Relaxed structures from a DFT study of interstitial Ni at the Si core of the Frank partial of vacancy type in SiC (P63mc)

They can include metastable forms and reference structures, such as a clean host or a free molecule. Learned potentials proposed many of the starting structures, and made any amorphous part.

The defect in the dipole's cell (C360NiSi360, charge +1, net moment 1 μB), relaxed in r2SCAN:
721
Lattice="15.9459 -19.0004 0.0069 16.0182 19.0004 0.1043 0 0 12.3107" pbc="T T T"
C 15.933 -9.072 0.031
Si 19.469 -8.436 0.049
C 21.25 -8.996 0.051
C 14.193 -6.486 0.051
C 19.477 -6.547 0.072
Si 15.978 -5.929 0.069
Si 21.229 -5.87 0.076
C 16.027 -4.059 0.107
C 21.246 -4.002 0.096
C 10.707 -3.705 0.068
Si 17.788 -3.438 0.112
Si 12.547 -3.335 0.105
C 8.988 2.864 0.12
C 10.688 5.604 0.117
Si 7.116 5.745 0.066
C 16.01 5.93 0.125
C 21.275 5.853 0.108
Si 12.456 6.372 0.12
Si 17.769 6.572 0.117
C 7.125 7.654 0.064
C 12.466 8.252 0.097
C 17.768 8.464 0.092
Si 10.658 8.675 0.087
Si 15.991 9.076 0.091
C 10.66 10.561 0.064
C 17.869 -1.564 0.154
C 12.69 -1.51 0.189
Si 10.979 -0.869 0.237
Si 16.128 -0.934 0.164
Si 21.322 -0.912 0.163
C 16.124 0.931 0.196
Si 14.387 1.551 0.21
Si 19.53 1.555 0.226
C 14.293 3.41 0.164
C 19.491 3.424 0.159
Si 10.733 3.744 0.155
Si 21.245 3.995 0.151
Si 16.03 4.057 0.155
C 11.043 0.919 0.296
C 21.267 0.917 0.306
Si 9.222 1.024 0.399
Si 6.355 0.232 1.222
C 4.491 -0.355 1.343
C 7.997 -3.314 1.406
C 2.627 -2.9 1.442
Si 4.457 -2.304 1.417
Si 0.793 0.328 1.423
C 25.255 0.462 1.352
C 16.782 -16.751 1.468
C 18.616 -14.199 1.519
C 13.232 -14.032 1.5
Si 15.032 -13.483 1.513
Si 20.405 -13.518 1.547
C 15.04 -11.567 1.542
C 9.729 -11.093 1.519
Si 13.285 -10.818 1.537
C 7.943 -8.383 1.502
Si 11.512 -8.143 1.539
C 6.163 -5.671 1.476
Si 7.968 -5.22 1.462
Si 24.209 -1.101 1.549
C 30.892 -0.304 1.534
Si 27.198 0.576 1.504
C 6.348 2.286 1.479
Si 2.666 2.88 1.468
C 20.399 -11.588 1.574
Si 18.606 -10.996 1.562
C 18.596 -9.096 1.581
C 13.264 -8.927 1.555
C 23.922 -8.748 1.6
Si 16.827 -8.456 1.578
Si 22.114 -8.309 1.596
C 16.841 -6.567 1.605
C 22.114 -6.439 1.611
C 11.517 -6.262 1.557
Si 18.605 -5.938 1.615
Si 13.337 -5.83 1.592
Si 23.859 -5.718 1.603
C 18.641 -4.065 1.644
C 13.396 -3.981 1.64
C 23.835 -3.893 1.599
Si 20.386 -3.406 1.647
Si 9.815 -3.009 1.61
Si 25.483 -2.99 1.609
C 29.118 -2.941 1.574
C 27.362 2.541 1.569
Si 29.191 3.037 1.576
Si 8.037 3.307 1.633
Si 23.873 3.811 1.587
C 8.028 5.218 1.618
C 23.931 5.653 1.592
Si 25.752 6.013 1.603
Si 9.775 6.094 1.647
Si 20.413 6.512 1.645
C 9.795 7.98 1.628
Si 7.979 8.37 1.605
C 15.122 8.422 1.635
C 20.417 8.393 1.623
Si 23.992 8.729 1.609
Si 13.328 8.937 1.632
Si 18.654 9.079 1.626
C 13.318 10.84 1.607
C 18.64 10.977 1.606
Si 11.509 11.289 1.602
Si 22.201 11.419 1.602
Si 16.858 11.632 1.603
C 11.494 13.212 1.587
C 16.84 13.556 1.581
Si 13.222 14.074 1.582
Si 18.639 14.175 1.575
Si 14.983 16.757 1.554
Si 15.179 -3.417 1.652
C 15.275 -1.553 1.701
C 20.477 -1.545 1.694
Si 13.548 -0.914 1.726
Si 18.719 -0.936 1.7
Si 16.954 1.564 1.735
C 11.679 3.321 1.706
C 16.895 3.439 1.698
C 22.091 3.361 1.693
Si 13.409 3.989 1.698
Si 18.638 4.058 1.694
C 13.371 5.841 1.664
C 18.64 5.933 1.66
Si 15.124 6.535 1.66
C 9.949 -1.178 1.805
C 13.568 0.927 1.759
C 18.692 0.928 1.755
Si 11.827 1.506 1.809
Si 22.159 1.517 1.882
C 8.763 -0.068 2.047
C 7.281 -0.557 2.611
Si 24.473 1.28 2.85
Si 7.179 -2.508 2.9
Si 3.567 0.307 2.915
C 14.04 -16.688 3.003
Si 15.875 -16.094 3.013
C 15.912 -14.17 3.046
Si 12.381 -13.291 3.045
Si 8.845 -7.845 3.041
C 8.831 -5.946 3.019
Si 5.312 -4.945 3.007
C 5.344 -3.001 2.966
C 1.717 -0.323 2.952
C 28.06 -0.263 3.04
C 3.585 2.239 2.998
Si 5.404 2.908 3.026
Si 17.712 -13.554 3.062
C 17.715 -11.636 3.093
C 12.382 -11.38 3.071
Si 15.941 -10.967 3.087
Si 21.262 -10.887 3.121
Si 10.636 -10.563 3.061
C 15.933 -9.072 3.109
C 21.25 -8.997 3.129
C 10.598 -8.674 3.071
Si 14.176 -8.364 3.102
Si 19.47 -8.436 3.127
Si 24.796 -8.046 3.14
C 14.193 -6.486 3.129
C 24.797 -6.171 3.137
Si 15.978 -5.929 3.147
Si 10.659 -5.568 3.095
Si 26.518 -5.275 3.135
C 10.707 -3.705 3.146
Si 22.981 -3.319 3.142
C 26.491 -3.339 3.128
Si 28.156 -2.33 3.1
C 23.149 -1.422 3.119
Si 29.965 0.362 3.072
C 24.695 3.096 3.101
Si 26.54 3.339 3.119
C 5.381 4.872 3.079
C 26.599 5.254 3.137
Si 7.116 5.745 3.144
Si 23.072 6.336 3.143
C 7.125 7.653 3.142
C 23.075 8.208 3.147
C 10.661 10.56 3.142
C 21.302 10.85 3.144
C 15.974 10.981 3.146
Si 14.175 11.547 3.143
Si 19.537 11.588 3.141
C 14.147 13.491 3.123
C 19.527 13.509 3.118
Si 15.93 14.187 3.117
C 15.903 16.118 3.095
Si 17.73 16.752 3.083
C 19.478 -6.547 3.15
Si 21.23 -5.869 3.154
C 16.027 -4.059 3.184
C 21.248 -4.001 3.174
Si 17.788 -3.438 3.191
Si 12.547 -3.335 3.183
C 17.868 -1.565 3.233
Si 16.127 -0.934 3.243
Si 21.349 -0.913 3.234
C 8.988 2.864 3.198
C 14.293 3.41 3.242
C 19.492 3.423 3.237
Si 10.733 3.744 3.233
Si 21.246 3.994 3.228
Si 16.031 4.057 3.233
C 10.688 5.603 3.194
C 16.01 5.93 3.203
C 21.275 5.853 3.186
Si 12.456 6.372 3.198
Si 17.769 6.572 3.195
C 12.466 8.252 3.175
C 17.768 8.464 3.169
Si 10.658 8.676 3.164
Si 21.32 8.96 3.157
Si 15.991 9.077 3.169
C 12.69 -1.51 3.267
Si 10.979 -0.869 3.315
C 16.124 0.93 3.274
Si 14.387 1.551 3.288
Si 19.535 1.553 3.303
C 11.043 0.919 3.374
C 21.275 0.916 3.383
Si 9.222 1.024 3.477
Si 6.355 0.232 4.3
C 4.492 -0.356 4.421
C 25.259 0.459 4.43
C 16.782 -16.751 4.545
Si 7.968 -5.22 4.54
C 7.997 -3.314 4.484
C 2.627 -2.9 4.52
Si 4.457 -2.304 4.494
Si 0.791 0.327 4.5
Si 2.665 2.879 4.546
C 18.616 -14.199 4.597
C 13.231 -14.035 4.577
Si 15.031 -13.485 4.59
Si 20.405 -13.518 4.625
C 15.04 -11.568 4.62
C 9.729 -11.094 4.596
Si 18.606 -10.996 4.639
Si 13.284 -10.818 4.614
C 13.264 -8.928 4.633
C 7.943 -8.383 4.579
Si 11.512 -8.143 4.617
C 11.517 -6.262 4.635
C 6.163 -5.671 4.553
C 29.107 -2.931 4.641
Si 24.227 -1.104 4.623
C 30.892 -0.304 4.612
Si 27.187 0.537 4.56
C 6.348 2.286 4.556
C 27.364 2.525 4.641
Si 14.973 16.757 4.63
C 20.399 -11.588 4.651
C 18.596 -9.096 4.659
C 23.922 -8.749 4.677
Si 16.827 -8.456 4.655
Si 22.115 -8.309 4.673
C 16.841 -6.567 4.682
C 22.115 -6.439 4.688
Si 18.605 -5.938 4.693
Si 13.337 -5.83 4.67
Si 23.861 -5.715 4.678
C 18.643 -4.064 4.722
C 13.396 -3.981 4.717
C 23.841 -3.893 4.676
Si 15.179 -3.417 4.729
Si 20.389 -3.406 4.722
Si 9.815 -3.009 4.688
Si 25.493 -2.979 4.67
Si 29.188 3.032 4.652
Si 8.037 3.307 4.71
Si 23.874 3.806 4.662
C 8.028 5.218 4.696
C 23.931 5.65 4.67
C 13.371 5.84 4.741
C 18.64 5.932 4.738
Si 25.752 6.011 4.681
Si 9.775 6.094 4.724
Si 15.124 6.535 4.737
Si 20.413 6.511 4.723
C 9.795 7.979 4.705
Si 7.98 8.37 4.683
C 15.122 8.422 4.713
C 20.417 8.393 4.7
Si 23.992 8.729 4.688
Si 13.328 8.937 4.709
Si 18.654 9.079 4.704
C 13.318 10.839 4.685
C 18.641 10.977 4.684
Si 11.51 11.292 4.677
Si 22.201 11.419 4.68
Si 16.858 11.633 4.681
C 11.495 13.211 4.662
C 16.84 13.556 4.659
Si 13.217 14.086 4.656
Si 18.639 14.175 4.652
C 15.275 -1.553 4.779
C 20.488 -1.545 4.766
Si 13.548 -0.915 4.804
Si 18.726 -0.937 4.775
C 13.568 0.927 4.837
C 18.695 0.928 4.832
Si 16.956 1.563 4.812
C 11.679 3.321 4.784
C 16.895 3.439 4.775
C 22.091 3.361 4.771
Si 13.409 3.989 4.776
Si 18.639 4.057 4.771
C 9.949 -1.178 4.883
Si 11.827 1.506 4.887
Si 22.163 1.517 4.961
C 8.763 -0.067 5.125
C 7.281 -0.557 5.689
Si 24.476 1.278 5.913
C 5.344 -3.001 6.044
Si 7.179 -2.508 5.978
C 1.718 -0.323 6.029
Si 3.567 0.307 5.993
C 14.04 -16.689 6.081
Si 15.875 -16.094 6.09
C 15.912 -14.171 6.124
Si 17.712 -13.554 6.139
Si 12.381 -13.292 6.121
C 12.381 -11.38 6.148
Si 10.635 -10.563 6.138
C 10.598 -8.674 6.149
Si 8.845 -7.845 6.118
C 8.831 -5.946 6.096
Si 5.312 -4.945 6.084
C 28.06 -0.267 6.115
Si 29.964 0.36 6.147
C 3.586 2.238 6.076
Si 5.404 2.908 6.104
C 17.715 -11.636 6.171
Si 15.941 -10.967 6.165
Si 21.262 -10.887 6.199
C 15.933 -9.072 6.187
C 21.25 -8.997 6.207
Si 14.176 -8.364 6.179
Si 19.47 -8.436 6.204
Si 24.797 -8.046 6.217
C 14.194 -6.486 6.206
C 19.478 -6.547 6.228
C 24.798 -6.173 6.215
Si 15.979 -5.929 6.225
Si 21.231 -5.869 6.23
Si 10.659 -5.568 6.173
Si 26.52 -5.276 6.206
C 10.707 -3.705 6.223
Si 22.984 -3.319 6.212
C 26.493 -3.344 6.2
Si 28.158 -2.333 6.176
C 23.154 -1.422 6.195
C 24.698 3.093 6.178
Si 26.543 3.332 6.189
C 5.382 4.872 6.157
C 26.6 5.251 6.213
Si 7.116 5.745 6.222
Si 23.072 6.332 6.22
C 7.125 7.653 6.219
C 23.076 8.206 6.225
C 17.768 8.464 6.247
Si 10.658 8.675 6.241
Si 21.32 8.959 6.235
Si 15.991 9.077 6.247
C 10.661 10.559 6.217
C 21.303 10.849 6.221
C 15.973 10.981 6.224
Si 14.175 11.549 6.218
Si 19.538 11.588 6.219
C 14.146 13.494 6.197
C 19.527 13.508 6.196
Si 15.929 14.188 6.193
C 15.901 16.118 6.171
Si 17.729 16.752 6.16
C 16.028 -4.059 6.262
C 21.249 -4.001 6.251
Si 17.79 -3.438 6.267
Si 12.546 -3.335 6.26
C 17.872 -1.565 6.309
C 12.69 -1.51 6.344
Si 16.13 -0.935 6.319
Si 21.355 -0.914 6.309
C 8.988 2.864 6.275
C 14.294 3.41 6.32
C 19.492 3.422 6.315
Si 10.733 3.744 6.31
Si 21.246 3.993 6.305
Si 16.031 4.057 6.31
C 10.688 5.603 6.272
C 16.01 5.93 6.28
C 21.275 5.852 6.265
Si 12.457 6.372 6.275
Si 17.769 6.572 6.272
C 12.467 8.251 6.252
Si 10.979 -0.869 6.393
C 16.125 0.93 6.351
Si 14.388 1.55 6.365
Si 19.536 1.552 6.38
C 11.042 0.919 6.451
C 21.275 0.915 6.461
Si 9.222 1.024 6.555
Si 6.355 0.232 7.378
C 4.491 -0.355 7.499
C 25.265 0.456 7.507
C 16.783 -16.751 7.622
C 6.163 -5.671 7.631
Si 7.968 -5.22 7.617
C 7.997 -3.314 7.561
C 2.627 -2.9 7.596
Si 4.457 -2.304 7.571
Si 0.794 0.327 7.576
Si 27.194 0.542 7.626
C 6.348 2.286 7.634
Si 2.666 2.88 7.623
C 18.617 -14.199 7.674
C 13.232 -14.034 7.655
Si 15.032 -13.484 7.667
Si 20.405 -13.518 7.703
C 15.04 -11.567 7.698
C 20.399 -11.588 7.729
C 9.728 -11.094 7.673
Si 18.606 -10.996 7.717
Si 13.284 -10.818 7.691
C 18.596 -9.096 7.736
C 13.264 -8.928 7.71
Si 16.827 -8.456 7.733
C 7.943 -8.383 7.657
Si 11.512 -8.143 7.694
C 11.517 -6.262 7.712
Si 13.337 -5.83 7.748
Si 25.492 -2.989 7.732
C 29.107 -2.931 7.722
Si 24.236 -1.107 7.693
C 30.897 -0.304 7.687
C 27.365 2.527 7.716
Si 29.19 3.033 7.728
Si 23.876 3.799 7.738
C 23.932 5.645 7.748
C 11.5 13.203 7.735
C 16.84 13.556 7.735
Si 13.219 14.085 7.732
Si 18.639 14.175 7.73
Si 14.974 16.757 7.706
C 23.922 -8.749 7.755
Si 22.115 -8.309 7.75
C 16.842 -6.567 7.76
C 22.114 -6.439 7.766
Si 18.606 -5.938 7.77
Si 23.86 -5.718 7.752
C 18.643 -4.064 7.8
C 13.396 -3.981 7.795
C 23.839 -3.895 7.751
Si 15.179 -3.417 7.806
Si 20.39 -3.407 7.797
Si 9.815 -3.009 7.766
C 20.491 -1.546 7.842
Si 8.037 3.307 7.788
C 22.092 3.358 7.849
Si 18.639 4.057 7.848
C 8.028 5.218 7.773
C 13.371 5.84 7.819
C 18.64 5.932 7.815
Si 25.752 6.011 7.755
Si 9.775 6.094 7.802
Si 15.125 6.535 7.815
Si 20.413 6.511 7.8
C 9.795 7.979 7.783
Si 7.98 8.37 7.76
C 15.123 8.421 7.79
C 20.416 8.393 7.778
Si 23.992 8.729 7.765
Si 13.329 8.936 7.786
Si 18.654 9.079 7.781
C 13.32 10.836 7.761
C 18.641 10.977 7.761
Si 11.512 11.287 7.751
Si 22.201 11.419 7.757
Si 16.858 11.633 7.758
C 15.276 -1.553 7.855
Si 13.548 -0.915 7.881
Si 18.727 -0.937 7.852
C 13.568 0.927 7.914
C 18.696 0.927 7.909
Si 16.956 1.563 7.889
C 11.679 3.321 7.862
C 16.895 3.439 7.853
Si 13.409 3.989 7.853
C 9.948 -1.178 7.96
Si 11.827 1.506 7.965
Si 22.16 1.515 8.036
C 8.763 -0.067 8.202
C 7.281 -0.557 8.767
Si 24.474 1.268 8.979
C 5.344 -3.001 9.121
Si 7.179 -2.508 9.055
C 1.718 -0.323 9.107
Si 3.568 0.307 9.07
C 14.043 -16.685 9.158
Si 15.878 -16.092 9.167
C 15.913 -14.169 9.201
Si 17.713 -13.554 9.217
Si 12.382 -13.29 9.198
C 17.716 -11.635 9.248
C 12.381 -11.38 9.226
Si 15.941 -10.967 9.242
Si 10.635 -10.563 9.215
C 10.598 -8.674 9.226
Si 8.845 -7.845 9.196
C 8.831 -5.946 9.174
Si 5.312 -4.945 9.162
C 28.075 -0.249 9.183
Si 29.975 0.365 9.219
C 3.586 2.239 9.153
Si 5.404 2.909 9.181
C 5.382 4.872 9.235
C 15.906 16.117 9.246
Si 17.731 16.752 9.236
Si 21.262 -10.887 9.277
C 15.933 -9.072 9.264
C 21.25 -8.996 9.285
Si 14.176 -8.364 9.256
Si 19.47 -8.436 9.282
Si 24.795 -8.049 9.294
C 14.193 -6.486 9.284
C 19.478 -6.547 9.306
C 24.796 -6.173 9.292
Si 15.978 -5.929 9.302
Si 21.23 -5.87 9.307
Si 10.659 -5.568 9.251
Si 26.523 -5.298 9.273
C 16.028 -4.059 9.339
C 21.248 -4.001 9.329
C 10.707 -3.705 9.301
Si 17.789 -3.438 9.345
C 26.493 -3.362 9.258
Si 12.547 -3.335 9.338
Si 22.979 -3.324 9.282
Si 28.158 -2.329 9.256
C 23.16 -1.43 9.272
C 24.7 3.082 9.261
Si 26.543 3.341 9.26
C 26.599 5.254 9.289
C 10.688 5.604 9.35
Si 7.116 5.745 9.299
C 21.275 5.852 9.341
Si 23.072 6.334 9.296
Si 17.769 6.572 9.35
C 7.125 7.653 9.297
C 23.075 8.207 9.302
C 12.467 8.251 9.33
C 17.768 8.464 9.325
Si 10.658 8.675 9.319
Si 21.32 8.96 9.312
Si 15.991 9.076 9.324
C 10.661 10.56 9.295
C 21.303 10.849 9.299
C 15.974 10.98 9.301
Si 14.176 11.545 9.294
Si 19.537 11.588 9.296
C 14.149 13.488 9.272
C 19.527 13.509 9.273
Si 15.931 14.186 9.27
C 17.869 -1.565 9.385
C 12.69 -1.51 9.422
Si 16.128 -0.934 9.396
Si 21.345 -0.916 9.389
C 16.125 0.93 9.428
Si 14.388 1.55 9.443
C 8.988 2.864 9.353
C 14.294 3.41 9.397
C 19.492 3.422 9.392
Si 10.733 3.744 9.388
Si 21.245 3.994 9.382
Si 16.031 4.057 9.388
C 16.01 5.93 9.358
Si 12.457 6.372 9.353
Si 10.979 -0.869 9.47
C 11.042 0.919 9.529
C 21.275 0.913 9.538
Si 19.534 1.552 9.458
Si 9.222 1.024 9.632
Si 6.355 0.232 10.455
C 7.997 -3.314 10.639
Si 4.457 -2.304 10.649
C 4.492 -0.355 10.576
C 25.259 0.452 10.627
C 16.782 -16.751 10.7
C 13.234 -14.03 10.733
Si 15.034 -13.482 10.745
C 7.943 -8.383 10.734
C 6.163 -5.671 10.709
Si 7.968 -5.22 10.695
C 2.627 -2.9 10.675
Si 0.794 0.327 10.655
Si 27.241 0.602 10.679
C 6.348 2.286 10.712
Si 2.666 2.88 10.701
C 18.616 -14.199 10.752
Si 20.406 -13.518 10.78
C 15.041 -11.566 10.775
C 20.399 -11.588 10.807
C 9.729 -11.094 10.751
Si 18.606 -10.996 10.794
Si 13.285 -10.818 10.769
C 18.596 -9.096 10.814
C 13.264 -8.927 10.788
C 23.922 -8.749 10.833
Si 16.827 -8.456 10.81
Si 22.115 -8.308 10.828
Si 11.512 -8.143 10.772
C 16.841 -6.567 10.838
C 22.116 -6.435 10.844
C 11.517 -6.262 10.79
Si 18.605 -5.938 10.848
Si 13.337 -5.83 10.825
Si 23.861 -5.718 10.831
C 23.836 -3.879 10.831
Si 25.509 -3.066 10.782
Si 9.815 -3.009 10.843
C 29.126 -2.949 10.786
Si 24.128 -1.073 10.811
C 30.892 -0.306 10.765
C 27.367 2.551 10.789
Si 29.197 3.042 10.805
Si 23.873 3.806 10.815
C 23.931 5.649 10.823
Si 25.752 6.012 10.834
Si 7.979 8.37 10.838
Si 23.992 8.729 10.842
C 13.319 10.839 10.839
C 18.641 10.977 10.839
Si 11.51 11.286 10.832
Si 22.201 11.419 10.835
Si 16.858 11.632 10.836
C 11.494 13.21 10.817
C 16.84 13.556 10.814
Si 13.226 14.07 10.806
Si 18.639 14.175 10.808
Si 14.986 16.754 10.781
C 18.641 -4.065 10.877
C 13.396 -3.981 10.872
Si 15.179 -3.417 10.884
Si 20.386 -3.407 10.877
C 15.276 -1.553 10.933
C 20.481 -1.546 10.919
Si 18.72 -0.936 10.928
Si 8.037 3.307 10.865
C 11.679 3.321 10.939
C 16.895 3.439 10.931
C 22.091 3.361 10.926
Si 13.409 3.989 10.931
Si 18.639 4.058 10.926
C 8.028 5.218 10.851
C 13.371 5.841 10.897
C 18.64 5.933 10.893
Si 9.775 6.094 10.88
Si 15.124 6.535 10.892
Si 20.413 6.511 10.878
C 9.795 7.98 10.861
C 15.123 8.422 10.868
C 20.417 8.393 10.855
Si 13.329 8.936 10.864
Si 18.654 9.079 10.859
C 9.949 -1.178 11.038
Si 13.548 -0.914 10.959
C 13.568 0.927 10.991
C 18.693 0.928 10.987
Si 11.827 1.506 11.042
Si 16.954 1.563 10.967
Si 22.152 1.519 11.117
C 8.763 -0.067 11.28
Ni 26.232 -1.24 11.81
C 7.281 -0.557 11.844
Si 7.179 -2.508 12.133
Si 3.568 0.307 12.148
Si 24.465 1.302 12.094
C 14.039 -16.688 12.236
Si 15.877 -16.093 12.246
Si 5.312 -4.945 12.24
C 5.344 -3.001 12.199
C 1.718 -0.323 12.185
C 3.586 2.239 12.231
C 15.912 -14.17 12.279
Si 17.713 -13.554 12.295
Si 12.383 -13.289 12.277
C 17.715 -11.636 12.326
C 12.382 -11.379 12.303
Si 15.941 -10.967 12.32
Si 10.635 -10.563 12.293
C 10.598 -8.674 12.304
Si 14.176 -8.364 12.334
Si 8.845 -7.844 12.273
C 8.831 -5.946 12.252
Si 10.659 -5.568 12.328
Si 28.213 -2.406 12.327
C 28.065 -0.195 12.279
Si 29.976 0.362 12.302
Si 5.404 2.909 12.259
C 24.697 3.108 12.336
Si 26.542 3.344 12.348
C 5.382 4.872 12.312
Si 15.932 14.186 12.349
C 15.904 16.118 12.327
Si 17.731 16.752 12.316
Si 21.262 -10.886 12.354
Si 24.794 -8.049 12.373
C 24.794 -6.172 12.37
Si 26.516 -5.304 12.365
C 26.493 -3.354 12.369
Si 22.974 -3.319 12.379
C 23.112 -1.424 12.365
C 26.601 5.256 12.369
Si 23.072 6.335 12.375
C 23.076 8.208 12.38
Si 21.32 8.96 12.39
C 21.302 10.849 12.377
C 15.974 10.981 12.379
Si 14.175 11.546 12.375
Si 19.537 11.588 12.374
C 14.147 13.49 12.354
C 19.527 13.509 12.351
